At the HSE level, TlBa2OsO6 (C2/m) shows a theoretical least direct gap of 1.12 eV.
At the r2SCAN + SOC level, Ag₂HfTeO₆ (Fm3̄m, cubic) shows a valence spin splitting of 0.00 meV, a valence spin splitting coefficient α of 0.00 eV Å, a conduction spin splitting of 0.00 meV and a conduction spin splitting coefficient α of 0.00 eV Å.
At the r2SCAN+rVV10 level, Tl8S3I2 (C2/m) shows a mean Bader basin volume (Tl) of 33.9 Å³, a mean Bader basin volume (S) of 27.9 Å³ and a mean Bader basin volume (I) of 46.8 Å³.
At the r2SCAN + SOC level, RbMgH₂F (P4/mmm, tetragonal) shows a valence spin splitting of 0.00 meV, a valence spin splitting coefficient α of 0.00 eV Å, a conduction spin splitting of 0.00 meV and a conduction spin splitting coefficient α of 0.00 eV Å.
According to r²SCAN, Ti₂AlSn (P4/mmm, tetragonal) has a formation energy of -0.37 eV per atom.
According to r²SCAN, Zr₄ReZn₃ (P4/mmm, tetragonal) has an interband ε2 (0.5 eV) of 44, an interband ε2 (0.75 eV) of 30, an interband ε2 (1 eV) of 29, an interband ε2 (1.25 eV) of 24, an interband ε2 (1.5 eV) of 20 and an interband ε2 (2 eV) of 23.
According to r2SCAN+U, La₂Cu₂O₅ (C2/m, monoclinic) has a quadrupole coupling size (Cu) of 21.5 MHz and a highest NQR line (Cu) of 12.0 MHz.
According to r²SCAN, G-type Pr₂Si₂O₇ has a nearest neighbours (Si–O) of 1.61 Å and a nearest neighbours (Pr–O) of 2.30 Å.